Simulation summary

EuNa3O8P2 [C2/m]
functional: r2SCAN
electron density of states mass: 17 m_e
effective density of conduction states at 300 K: 1.7e+21 per cm³
distance to the next conduction band of its spin: 3.87 eV
hole mass: 6.8 m_e
hole density of states mass: 8.5 m_e
effective density of valence states at 300 K: 6.3e+20 per cm³

NiInIO6 [P42nm]
functional: r2SCAN
electron density of states mass: 0.32 m_e
effective density of conduction states at 300 K: 4.5e+18 per cm³
distance to the next conduction band of its spin: 1.46 eV
hole mass: 19 m_e
hole density of states mass: 14 m_e
effective density of valence states at 300 K: 1.3e+21 per cm³

Cl6KScSr [P-31c]
functional: r²SCAN+rVV10
electron density of states mass: 31 m_e
effective density of conduction states at 300 K: 4.4e+21 per cm³
distance to the next conduction band: 0.00 eV
hole mass: 5.7 m_e
hole density of states mass: 11 m_e
effective density of valence states at 300 K: 9.5e+20 per cm³

Ag2CuO6Se2 [C2/m]
functional: r²SCAN+rVV10
electron density of states mass: 13 m_e
effective density of conduction states at 300 K: 1.1e+21 per cm³
distance to the next conduction band of its spin: 1.59 eV
hole mass: 6.6 m_e
hole density of states mass: 8.8 m_e
effective density of valence states at 300 K: 6.6e+20 per cm³

GaLi3Rb2S4 [Ibam]
functional: r2SCAN
electron density of states mass: 0.43 m_e
effective density of conduction states at 300 K: 7.1e+18 per cm³
distance to the next conduction band: 0.65 eV
hole mass: 1.8 m_e
hole density of states mass: 2.6 m_e
effective density of valence states at 300 K: 1.1e+20 per cm³

Mn2ScS4 [P41]
functional: r2SCAN
electron density of states mass: 9.8 m_e
effective density of conduction states at 300 K: 7.7e+20 per cm³
distance to the next conduction band of its spin: 0.00 eV
hole mass: 8.6 m_e
hole density of states mass: 7.2 m_e
effective density of valence states at 300 K: 4.8e+20 per cm³

BaAg2SiTe2Se2 [C2]
functional: r²SCAN+rVV10
electron density of states mass: 0.43 m_e
effective density of conduction states at 300 K: 7.1e+18 per cm³
distance to the next conduction band: 1.58 eV
hole mass: 0.36 m_e
hole density of states mass: 0.38 m_e
effective density of valence states at 300 K: 5.8e+18 per cm³

BaGa2Po4 [I422]
functional: r²SCAN+rVV10
electron density of states mass: 0.19 m_e
effective density of conduction states at 300 K: 2.1e+18 per cm³
distance to the next conduction band: 2.09 eV
hole mass: 0.26 m_e
hole density of states mass: 0.43 m_e
effective density of valence states at 300 K: 7e+18 per cm³

C10H5ClO3 [P-1]
functional: r²SCAN+rVV10
electron density of states mass: 5.9 m_e
effective density of conduction states at 300 K: 3.6e+20 per cm³
distance to the next conduction band: 0.02 eV
hole mass: 28 m_e
hole density of states mass: 16 m_e
effective density of valence states at 300 K: 1.5e+21 per cm³

AcRb2SbTe4 [P2/m]
functional: r²SCAN+rVV10
electron density of states mass: 0.38 m_e
effective density of conduction states at 300 K: 5.8e+18 per cm³
distance to the next conduction band: 0.92 eV
hole mass: 1.3 m_e
hole density of states mass: 4.2 m_e
effective density of valence states at 300 K: 2.1e+20 per cm³

ordered FeTe0.75S0.25 [P4mm]
functional: r²SCAN+rVV10
electron density of states mass: 6.2 m_e
effective density of conduction states at 300 K: 3.8e+20 per cm³
distance to the next conduction band of its spin: 0.00 eV
hole mass: 1.3 m_e
hole density of states mass: 2.0 m_e
effective density of valence states at 300 K: 7.1e+19 per cm³

K2MgS4U [P2/m]
functional: r²SCAN+rVV10
electron density of states mass: 2.8 m_e
effective density of conduction states at 300 K: 1.2e+20 per cm³
distance to the next conduction band of its spin: 0.16 eV
distance to the conduction bottom of the other spin: 0.85 eV
hole mass: 1.7 m_e
hole density of states mass: 3.1 m_e